When a neutral platinum-site vacancy (next to 4 Al and 8 Pt) in AlPt6Mg (space group P4/mmm) (supercell of 32 atoms) is calculated with vdW-DF-cx, the DOS within ~0.4 eV of E_F is 0.700 states/eV per atom.

We ran DFT-LDA on a neutral zinc-site vacancy (site 3 of 3) in Zn3CdS3Se (space group Pmm2) (32 atoms per supercell, pure elements as reference) (remark: doubtful: it includes the strain energy of another functional's geometry) and found that its energy of formation is 4.1 eV.

When Na2KP (space group Fm-3m) is calculated with DFT (PBEsol), the V/N is 23 Å³/atom.

We ran HSE06 hybrid DFT on silicon incorporated on the aluminum sublattice (site 2 of 2) in ordered Sc0.625Al0.375N (space group P4mm) (8.33% Si doping) and found that its calculated largest eigenvalue gap in the neighborhood of the Fermi level is 1.312 eV and its calculated energy of the lowest unoccupied state relative to the highest occupied state is 0.000 eV.